Calculations on the elementary step SiClF3* → SiClF2* + F* at the Si/Ti-terminated (0001) surface of Ti5Si3 with rev-vdW-DF2 (remark: not checked against measurements; the program warned about an electronic state) yield a ΔrE for separately adsorbed species of -1.43 eV.
With optB88-vdW//rev-vdW-DF2, we obtain for dissociation of adsorbed CF3C(O)2CHC(CF3)O into hfac* and O* on Ir(100) (hfac: hexafluoroacetylacetonate) (remark: not checked against measurements) a ΔrE for separately adsorbed species of -0.61 eV.
With optB88-vdW//rev-vdW-DF2, we obtain for the reaction Al(CH3CH(CH2)CH3)3Cl* + Ni(tmeda)Cl* → Ni(CH3CH(CH2)CH3)(tmeda)Cl* + Al(CH3CH(CH2)CH3)2Cl* on Al-terminated NiAl(100) (tmeda: tetramethylethylenediamine) (remark: this method puts whole depositions too far uphill) a ΔrE for separately adsorbed species of 2.15 eV.
Calculations on the reaction CH3CH2OH* → CH3CHOH* + H* on Rh(111) precovered with 3.0 CH2CHCH2 per nm² (1.01 nm² cell) with RPBE//rev-vdW-DF2 (remark: not checked against measurements) yield a ΔrE for separately adsorbed species of 0.62 eV.
Calculations on the etch step *TiBr + HBr(g) → *TiBr-Br + H (on 1 O) (HBr splitting its H-Br bond; once the site has reacted with 1 HBr) on SrTiO3(001) (tetragonal phase, TiO2 termination, no adsorbates) (1.21 nm² cell) with HSE06-D3(BJ)//r2SCAN+rVV10 (remark: not checked against measurements; other bonds change too) yield a reaction energy relative to the separated reactants of -1.89 eV.
With rev-vdW-DF2, we obtain for the reaction Mo(NH3)I3* → MoI3* + NH3* on Mo/N-terminated β-Mo2N(001) (remark: this method puts whole depositions too far uphill; close to its periodic image, so may depend on the cell's size; the program warned about an electronic state) a ΔrE for separately adsorbed species of -0.30 eV.
Calculations on the reaction ZrCp2Cl2* + Al(CH3)3* → ZrCp2Cl* + Al(CH3)3Cl* on Al-terminated D023-ZrAl3(110) with rev-vdW-DF2 (remark: this method puts whole depositions too far uphill) yield a ΔrE for separately adsorbed species of 0.16 eV.
With RPBE//rev-vdW-DF2, we obtain for the reaction RuO3(OH)* → RuO3* + OH* on Al/Ru-terminated RuAl(110) (remark: this method puts whole depositions too far uphill) a ΔrE for separately adsorbed species of -0.29 eV.
Calculations on the reaction Ge-O + CH3OH → Ge-OCH3 + H-O of one molecule with one Ge-O bond in amorphous phase of GeO2 (lowest found in a search over such bonds) with r2SCAN+rVV10 (remark: this method missed its lab check on reaction energies; a learned potential made the glass; the attacked bond doesn't fully break) yield a ΔrE relative to the infinitely separated molecule and glass, negative if exoergic of -0.91 eV.
Calculations on the reaction Ni(cyclo[C(CHCH3)CHCHCHCH])(EtCp)* → Ni(EtCp)* + cyclo[C(CHCH3)CHCHCHCH]* on Al-terminated Ni2Al3(10-11) with rev-vdW-DF2 (remark: this method puts whole depositions too far uphill) yield a ΔrE for separately adsorbed species of -0.95 eV.
Calculations on the reaction TaCp(CO)4* → Ta(cyclo[CCHCHCHCH])(CO)4* + H* on N-terminated ε-TaN(10-11) with RPBE//rev-vdW-DF2 (remark: this method puts whole depositions too far uphill; an adsorbate's ring lies on the surface, and has nearly left its metal) yield a ΔrE for separately adsorbed species of -1.00 eV.
With RPBE//rev-vdW-DF2, we obtain for dissociation of adsorbed Si2H6 into 2 adsorbed SiH3 on Mo(110) at a Br precoverage of 3.6 nm⁻² (1.12 nm² cell) (remark: not checked against measurements; an adsorbate has partly split; it may split as it lands; an adsorbed state may be short-lived) a ΔrE for separately adsorbed species of -0.36 eV.